According to r2SCAN+rVV10, SnPtTe4 [P-3m1] (remark: without LO-TO splitting) has a highest Γ-point phonon frequency of 178 cm^-1.

At the r2SCAN level, SnGe [Pmm2] (-3% uniaxial strain along [010], other dimensions held) (remark: doubtful) shows a density of states within about 0.2 eV of the Fermi energy of 0.063 states/eV per atom.

At the PBE level, tetragonal CsReO$_{4}$ [I4$_{1}$/amd] shows a length of lattice vector a of 6.119 Å, a c-axis length of 14.89 Å and a density ρ of 4.564 g/cm^3. Experimentally, CsReO4 (orthorhombic H0_4, Pnma) has a density of 4.99 g/cm³.

At the PBE+D3(BJ) level, monoclinic TiS$_{3}$ [P2$_{1}$/m] ((001) in-plane biaxial strain of +0.75%) shows an E(ε) − E(0) of 0.812 meV/atom and an average of the two in-plane principal stresses (tension taken as positive) of 1.167 GPa.

According to PBEsol, a two-dimensional (2D) nanosheet of HfSe$_{2}$ has a CBM depth below vacuum of 5.0 eV.

At the PET-MAD-S 1.6 (machine-learned potential) level, trigonal InAl$_{2}$BSb$_{4}$ [P3m1] shows an E$_{f}$ of 0.1 eV per atom.

According to PBE, hexagonal ordered Ge$_{0.75}$Sn$_{0.25}$ [P$\bar{6}$m2] has an elastic modulus C$_{44}$ of 29.80 GPa.

At the PBE level, tetragonal ordered HgSe$_{0.8}$Te$_{0.2}$ [I$\bar{4}$m2] (remark: doubtful: it includes the strain energy of another functional's geometry) shows an E$_{f}$ of -0.2 eV per atom.

At the PBEsol level, a two-dimensional (2D) nanosheet of VSSe (at the lattice parameters of MoSSe) shows a WF of 5.7 eV.

At the PBE level, CsSnF3 [Pm-3m] shows a theoretical VBM–CBM gap of 1.4 eV.

According to r2SCAN, 4H-SiC [P6$_{3}$mc] (+3% uniaxial deformation along [0001]) has a hole effective mass m$_{h}$* harmonically averaged over directions of 0.658 m_e, an E(ε) − E(0) of 15.71 meV/atom and an axial stress under uniaxial loading (tensile positive) of 15.92 GPa. When unstrained SiC (4H, P63mc) is measured, the hole mass is 1 m_e (300 K).

According to PBE, trigonal MgSiP$_{2}$ [P3m1] has a density of states within about 0.2 eV of the Fermi energy of 0.158 states/eV per atom and an average electron speed at the Fermi level of 2.466 10⁵ m/s.

At the PBEsol level, cubic LiPbI$_{3}$ [Pm$\bar{3}$m] shows a CBM effective mass of 0.17 m_e.

According to PBEsol, Hf3TiN4 [Pm-3m] (+2.4% uniaxial strain along [111], other dimensions held) has an avg. NN distance r$_{NN}$ of 2.236 Å, a shortest Hf–X distance (X in the first shell) of 2.236 Å and a first-shell Hf bond distance (max.) of 2.236 Å.

At the PW91 level, trigonal Mg$_{2}$Zn$_{4}$SSe$_{5}$ [P3m1] ((0001) in-plane biaxial strain of -0.8%) shows an atomic volume of 24 Å3/atom.

At the r2SCAN level, B2 RuTa [Pm$\bar{3}$m] shows a density of states within about 0.2 eV of the Fermi energy of 1.455 states/eV per atom and an average electron speed at the Fermi level of 3.451 10⁵ m/s.

According to PBE, tetragonal Zr$_{4}$CoAu [I422] has a density of states within about 0.2 eV of the Fermi energy of 1.288 states/eV per atom.

At the PBEsol level, monoclinic InCuO [C2/c] (under an applied pressure of 5 GPa) (remark: doubtful: the average over energy may be far from the value at the Fermi level itself, and can even change the other way) shows a density of states within about 0.4 eV of the Fermi energy of 0.205 states/eV per atom.

According to r2SCAN, hexagonal Sc$_{2}$GaAlO$_{6}$ [P$\bar{6}$m2] (+0.8% uniaxial deformation along [0001]) has a theoretical direct band gap of 3.949 eV.

At the LDA level, GeSi2O6 [C222] (+1% biaxial strain in the (001) plane) shows an E(ε) − E(0) of 0.878 meV/atom and an average of the two in-plane principal stresses (tension taken as positive) of 1.131 GPa.

At the PBEsol level, trigonal TaMo$_{2}$N$_{3}$ [P$\bar{3}$m1] shows an atomic volume of 10 Å3/atom.

According to PBEsol, monoclinic Cu$_{2}$ScAlO$_{4}$ [C2/m] (remark: doubtful) has a hole effective mass m$_{h}$* harmonically averaged over directions of 5.618 m_e.

According to PW91, ScGaN2 [Pmmn] (remark: doubtful: it includes the strain energy of another functional's geometry) has an E$_{f}$ of -1.2 eV per atom.

At the PBE+U level, tetragonal BaCrO$_{2}$ [P4/mmm] ((001) in-plane biaxial strain of -1%) shows a net spin moment of 0.0 μ_B/atom.